Task: estimate the ωB97M-V//ωB97X-D3(BJ) result for gaseous Cu(NH3) (name: amminecopper).
Answer: Cu 4s character of the orbital vacated on vertical ionization 84 %, N 2p character of the orbital vacated on vertical ionization 4 %, proportion of the orbital losing an electron on vertical ionization that is not described by the free atoms' occupied shells 6 % and RMS radius of the orbital vacated by vertical ionization 1.9 Å